Computed values

Compound & Symmetry & Case & Theory & Remark & Result \\
\hline
defect complex of W_Ga and H near the interface of amorphous Al2O3 on amorphous InGaZnO4 & - & depth in a-InGaZnO4 = 2.4 Å, relative to interface 1 & HSE06 hybrid DFT & one site in one model; not checked against measurements & ΔE_pass relative to H2 molecules, EF at mid-gap of a-InGaZnO4 (negative = exothermic) -1.93 eV \\
gaseous SeCl(SH) & - & name: chloro(sulfanyl)selenium & binary-encounter-Bethe (BEB) theory on Hartree-Fock orbitals with an ωB97M-V threshold & not checked against measurements & electron-impact ionisation rate coefficient for Maxwellian electrons at kT = 2 eV 3.8e-16 m³/s; electron-impact ionisation rate coefficient for Maxwellian electrons at kT = 3 eV 2.9e-15 m³/s; electron-impact ionisation rate coefficient for Maxwellian electrons at kT = 5 eV 1.8e-14 m³/s; electron-impact ionisation rate coefficient for Maxwellian electrons at kT = 10 eV 8.6e-14 m³/s \\
gas-phase reaction BH2(NiPr2) → BH + HNiPr2 & - & - & transition-state theory on r2SCAN-D4//PBE0-D3(BJ) & not checked against measurements; the saddle lies below the separated products; the program warned about an electronic state & lg(k∞/s⁻¹) at T = 200 °C -39.0; lg(k∞/s⁻¹) at T = 300 °C -29.0; lg(k∞/s⁻¹) at T = 400 °C -21.9 \\
e + Se(SiH3)Cl → Cl + Se(SiH3)+ + 2e (dissociative ionization, gas phase) & - & - & r2SCAN-D4//ωB97X-D3(BJ) & not checked against measurements & thermodynamic threshold energy at 0 K 11.66 eV \\
non-crystalline InGaZnO4 & - & O atom (bonded to 1 In, 1 Ga and 2 Zn; 3.63 Å from the defect) at interstitial H (charge +1; as a hydroxyl; nearest metals Ga at 2.3 Å, Zn at 2.5 Å, Zn at 2.5 Å, In at 2.6 Å and Zn at 2.7 Å) & r2SCAN meta-GGA & such values missed their lab check; a learned potential made the glass & ¹⁷O quadrupole coupling C_Q (eQV_zz/h) -2.82 MHz; electric-field-gradient (EFG) asymmetry η 0.40 \\
polar orthorhombic (Pca21) HfO2 with Al on 6.25% of the cation sites, Si on 3.12% of the cation sites and compensating vacancies on 1.56% of the O sites & - & stress-free, one quasi-random Hf29Al2SiO63 cell & DFT-LDA & not checked against measurements; uncertain, as one strain is very soft & Hill bulk modulus, BH 219 GPa; polycrystalline shear modulus in the Hill approximation 82 GPa \\
the gas-phase reaction Sn(tBu)(NMe2)3 → Sn(NMe2)3 + tBu & - & - & PBE0-D3(BJ) & - & BDE_298 195.2 kJ/mol; reaction entropy at 298 K and 1 bar 203 J/(mol K) \\
pair of neutral C and Au atoms in vacuum & - & lowest state found, E_int/Vnn, with Vnn the nuclear repulsion energy & scalar-relativistic r2SCAN & not checked against measurements & screening function at an interatomic distance of 1.1 Å 0.00413; screening function at an interatomic distance of 1.2 Å 0.00239; screening function at an interatomic distance of 1.3 Å 0.00118; screening function at an interatomic distance of 1.4 Å 0.000353; screening function at an interatomic distance of 1.5 Å -0.000203; screening function at an interatomic distance of 1.6 Å -0.000560 \\
β-Si3N4(0001) surface terminated with 6.0 NH2 and 6.0 NH per nm² & - & band of the rock of CH3 bonded to N (the 4th highest in wavenumber of 4 such; one mode per cell) at the reacting site after the step N-H* + SiMe3(NMe2) → N-SiMe2(NMe2)* + CH4, in-plane cell area of 1.5 nm² & DFT (PBEsol) & not checked against measurements; the product may have lower forms; rough, from few k-points & infrared intensity per cell, sum of the two in-plane polarizations 0.9 km/mol \\
reaction Mo(PhEt)2* + O* → Mo(cyclo[C(CHCH3)CHCHCHCHCH])(PhEt)* + OH* on Mo(110) & - & PhEt: ethylbenzene & r2SCAN+rVV10//rev-vdW-DF2 & this method puts whole depositions too far uphill & ΔrE for separately adsorbed species -2.69 eV \\
cubic scandium oxide & - & B replacing Sc, substitutional on Wyckoff letter d (multiplicity 24), surrounded by 6 oxygen atoms averaging 2.12 Å away & DD-RSH-CAM & a charge may not be stable; the carriers may be the host's own; the host's gap may be too wide & charge-state transition level (+2/+1) referenced to the VBM 1.99 eV; charge-state transition level (+2/+1) under the CBM 5.28 eV \\
amorphous In-Zn oxide (In:Zn = 2:1) & - & In atom (bonded to 5 O; 3.39 Å from the defect) at interstitial H (charge +1; as a hydroxyl; nearest metals Zn at 2.3 Å, In at 2.6 Å, In at 2.6 Å, Zn at 2.6 Å and In at 2.9 Å) & r2SCAN meta-GGA & not checked against measurements; a learned potential made the glass; without the cell's charged background, about 0.2 eV higher per unit of positive charge; with the core hole its sign may differ & In 1s binding energy shift in the initial-state approximation, relative to the In mean in the pristine film 0.15 eV; In 1s binding energy shift in the initial-state approximation, relative to the same atom without the defect 0.12 eV \\
Ta adatom on bare MgO(100) & - & adsorption only, no surface reaction & HSE06+D3(BJ)//r2SCAN+rVV10 & the same calculation in r2SCAN+rVV10 missed its lab check & energy gain on adsorption of an isolated atom, E(slab) + E(free atom) − E(adatom/slab) 2.11 eV \\
an isolated pair of neutral Cr and Zr atoms & - & lowest electronic state found, relative to the separate atoms & scalar-relativistic Hartree-Fock & not checked against measurements & energy relative to the separated atoms at R = 0.6 Å 909.0 eV; energy relative to the separated atoms at R = 0.7 Å 533.0 eV; energy relative to the separated atoms at R = 0.8 Å 306.2 eV; energy relative to the separated atoms at R = 0.9 Å 180.3 eV; energy relative to the separated atoms at R = 1 Å 109.5 eV; energy relative to the separated atoms at R = 1.1 Å 68.76 eV \\
step Cu(CH3C(CH2)CH3)* → Cu* + CH3C(CH2)CH3* on the Al-terminated θ-CuAl2(001) surface & - & - & harmonic transition-state theory on r2SCAN+rVV10//rev-vdW-DF2 & the same calculation in rev-vdW-DF2 missed its lab check on barriers; the saddle has no imaginary mode on a rigid slab; the saddle is mainly another motion than the bond's breaking & 200 °C forward rate constant, log10(k/s⁻¹) 1.6; 300 °C forward rate constant, log10(k/s⁻¹) 3.4; 400 °C forward rate constant, log10(k/s⁻¹) 4.6 \\
NiAl (nickel monoaluminide) & Pm-3m & random distribution of interstitial nitrogen, defect-to-lattice-site ratio 2.8:100 & DFT (PBEsol) & - & closest N···N contact 3.16 Å; closest N···Al contact 1.91 Å; closest N···Ni contact 1.85 Å; closest Al···Al contact 2.75 Å; closest Al···Ni contact 2.28 Å; closest Ni···Ni contact 2.47 Å \\